As measured, CrF3 (R-3c) has a refractive index of 1.568 (at 589 nm, in the basal plane) and a refractive index of 1.582 (at 589 nm, along c). CrF3 (P4/mbm) was studied in r2SCAN+U shifted to the HSE06 gap, where its n$_o$(589 nm) equals 1.55 and its refractive index along the c axis at 589 nm equals 1.54.

C$_{19}$H$_{16}$N$_2$OS (P1) was studied in r2SCAN+rVV10 shifted to the HSE06 gap, where its n(589 nm) at 30° from the a axis equals 1.70, its n at 589 nm along the indicatrix axis 33° from the crystallographic c axis equals 1.99 and its index of refraction at 53° to the b-axis for a wavelength of 589 nm equals 2.11.